HSE06 ΔSCF on r2SCAN+rVV10 geometries run on CH₃-capped (101) facet of SiO₂ in the α-cristobalite phase with 4.9 Si–CH₃ bonds per nm², O atom (in C5H8O2; bonded to C, and to Si of the surface; accepting an H bond from O) of reacted acetylacetone (enol) (turned into C6H11O2 (with CH3 from the slab, on Si)), surface coverage 0.61 nm⁻² (remark: its lab check passed, but had no case like this; other products may be lower) finished: core-level O 1s binding energy (from the vacuum level of the adsorbate-free surface, calibrated to one measured line) = 536.77 eV, core-level O 1s binding-energy shift (relative to the substrate's own line) = 0.02 eV
PBEsol ΔSCF on r2SCAN+rVV10 geometries run on hydroxylated m-HfO₂(1̄11) with terminal and bridging OH coverages of 2.3 and 2.3 nm⁻², surface O atom (bonded to 3 Hf, and to Hf of the adsorbate; 1.2 Å below the adsorbate-free surface's top heavy atom) beside the adsorbed product of the step O-H* + Hf(NEt2)4 → O-Hf(NEt2)3* + HNEt2, surface coverage 0.76 nm⁻² (remark: its lab check passed, but had no case like this; the product may have lower forms) finished: core-level O 1s binding energy (from the vacuum level of the adsorbate-free surface, calibrated to one measured line) = 535.18 eV, core-level O 1s binding-energy shift (relative to the substrate's own line) = -0.17 eV